Calculated properties

Formula	Symmetry	experiment	Method	Result
Li2Bi2O2SSe	P4mm	-	rev-vdW-DF2	electron effective mass m* 0.27 m0
InSe (indium monoselenide)	Pnnm	InSe (phase not stated): band gap = 1.32 eV (0 K)	hybrid DFT (HSE06)	computed band gap E_g 0.90 eV